First-principles data

Within DD-PBE0 on HSE06 geometries, a Ni$_\text{Hf}$ center in zircon-type hafnium silicate (charge -1, spin 3/2, about Cs symmetry, nucleus: Ni with 6 O at 1.99 to 2.13 Å, part of the defect and with the most spin) (remark: transition-metal guests' couplings missed their lab check; much of the isotropic part may be the PAW potential's error; the orbital term is left out, and may be large) is found to have an isotropic ⁶¹Ni hyperfine interaction of 74.5 MHz.
Ni on Mg's site in MgO in Fm-3m (charge +1, spin 1/2, about D4h symmetry, nucleus: Ni with 6 O at 1.94 to 2.13 Å, part of the defect and with the most spin) was studied in r²SCAN on HSE06 geometries (remark: transition-metal guests' couplings missed their lab check; much of the isotropic part may be the PAW potential's error; the orbital term is left out, and may be large), where its isotropic ⁶¹Ni hyperfine interaction equals 44.5 MHz.